First-principles data

formula	space group	method	largest spin moment within a sphere [μB]
In5Mn2Nb4	P2/m	r2SCAN	1.83